r2SCAN predicts that C1 Ge5 Si2 (P3m1) (-0.75% [11-20] uniaxial strain) has a mean density of states in a window of roughly ±0.2 eV centred on E_F of 0.062 states/eV per atom, an energy difference ΔE with respect to the unstrained lattice of 0.488 meV atom⁻¹ and a uniaxial stress σ (positive in tension) of -1.091 GPa.
DSH predicts that Mg3 O8 V2 (Cmce) has a computed bandgap energy of 6.80 eV. Measurements on it find an optical gap of 3.85 eV (fundamental absorption boundary, optical absorption).